Calculated properties

At the r²SCAN, for the best-conducting or the mean polarisation level, nickel gold antimonide (NiAuSb$_{2}$) (P$\bar{3}$m1) shows a lowest plasmon energy (best-conducting or mean polarization) of 15.52 eV.
At the r²SCAN, for the best-conducting or the mean polarisation level, BaMg$_{2}$Pb$_{2}$ intermetallic (P4/nmm) shows a lowest plasmon energy (best-conducting or mean polarization) of 10.76 eV.
According to r²SCAN, for the best-conducting or the mean polarisation, PdPtZn$_{6}$ intermetallic (P4/mmm) has a lowest plasmon energy (best-conducting or mean polarization) of 14.88 eV.
At the r²SCAN+rVV10, for the best-conducting or the mean polarisation level, YPt$_{2}$ intermetallic (Fd$\bar{3}$m) shows a lowest plasmon energy (best-conducting or mean polarization) of 12.17 eV.
At the r²SCAN+rVV10, for the best-conducting or the mean polarisation level, In$_{4}$Sn intermetallic (P3m1) shows a lowest plasmon energy (best-conducting or mean polarization) of 11.64 eV.
According to r²SCAN+rVV10, for the best-conducting or the mean polarisation, CdSb7As (Cm) (wavelength: 633, thickness: 10) has a lowest plasmon energy (best-conducting or mean polarization) of 15.00 eV.
According to r²SCAN, for the best-conducting or the mean polarisation, AcSbTe (I4/mmm) has a lowest plasmon energy (best-conducting or mean polarization) of 12.95 eV.
According to PBEsol, for the best-conducting or the mean polarisation, Nb2CuC (P63/mmc) (wavelength: 800, thickness: 10) (remark: above a zero of ε1 at 1.43 eV that is too damped to count) has a lowest plasmon energy (best-conducting or mean polarization) of 17.45 eV.
According to r²SCAN, for the best-conducting or the mean polarisation, Mg2PdB2 (P63/mmc) has a lowest plasmon energy (best-conducting or mean polarization) of 15.36 eV.
At the r²SCAN, for the best-conducting or the mean polarisation level, lead yttrium thorium oxide (PbY$_{2}$Th$_{2}$O$_{6}$) (I4/mmm) shows a lowest plasmon energy (best-conducting or mean polarization) of 1.91 eV.
According to r²SCAN+rVV10, for the best-conducting or the mean polarisation, yttrium magnesium sulfide (YMgS$_{2}$) (R$\bar{3}$m) has a lowest plasmon energy (best-conducting or mean polarization) of 2.09 eV.
According to r²SCAN, for the best-conducting or the mean polarisation, platinum gallium aluminum silicide (Pt$_{3}$Ga$_{2}$Al$_{3}$Si) (P3m1) has a lowest plasmon energy (best-conducting or mean polarization) of 17.25 eV.
At the r²SCAN, for the best-conducting or the mean polarisation level, zirconium antimonide (Zr$_{2}$Sb) (I4/mmm) shows a lowest plasmon energy (best-conducting or mean polarization) of 17.51 eV.
According to r²SCAN, for the best-conducting or the mean polarisation, zirconium indium lead carbide (Zr$_{3}$In$_{2}$Pb$_{3}$C$_{2}$) (R$\bar{3}$m) has a lowest plasmon energy (best-conducting or mean polarization) of 13.62 eV.
At the r²SCAN, for the best-conducting or the mean polarisation level, yttrium indium germanide (Y$_{2}$InGe$_{2}$) (P4/mbm) (remark: above a zero of ε1 at 0.98 eV that is too damped to count) shows a lowest plasmon energy (best-conducting or mean polarization) of 14.54 eV.
According to r²SCAN, for the best-conducting or the mean polarisation, Ba2PdO4 (I4/mmm) (remark: above a zero of ε1 at 1.24 eV that is too damped to count) has a lowest plasmon energy (best-conducting or mean polarization) of 2.30 eV.